Simulation summary

* beryllium-doped Hf0.5Zr0.5O2 in the polar Pca2_1 phase, Be on 3.12% of cation sites with compensating V_O on 1.56% of O sites, εxx = εyy = 0% referred to the polar phase's (001) plane, this phase's own lowest-energy orientation, one SQS realization, Zr16Hf15BeO63: GGA-PBEsol (remark: not checked against measurements) energy relative to the polar Pca21 film 0.0 meV per formula unit
* polar orthorhombic (Pca21) HfO2 with Nd on 6.25% of the cation sites and compensating vacancies on 1.56% of the O sites, clamped to the polar phase's (111) plane at +2% biaxial strain, in its own lowest orientation, one quasi-random Hf30Nd2O63 cell: LDA (remark: not checked against measurements) energy relative to the polar Pca21 film 0.0 meV per formula unit
* monoclinic (P21/c) Hf0.5Zr0.5O2 with Ba on 6.25% of the cation sites and compensating vacancies on 3.12% of the O sites, clamped to the polar phase's (001) plane at +2% biaxial strain, in its own lowest orientation, one quasi-random Hf15Zr15Ba2O62 cell: GGA-PBEsol (remark: not checked against measurements) energy relative to the polar Pca21 film -41.1 meV per formula unit
* monoclinic P21/c HfO2 with 6.25% cation-site Ca doping and 3.12% of O sites vacant for charge compensation, εxx = εyy = 0% referred to the polar phase's (001) plane, this phase's own lowest-energy orientation, one SQS realization, Hf30Ca2O62: HSE06 on r2SCAN+rVV10 geometries (remark: not checked against measurements) energy relative to the polar Pca21 film -37.4 meV per formula unit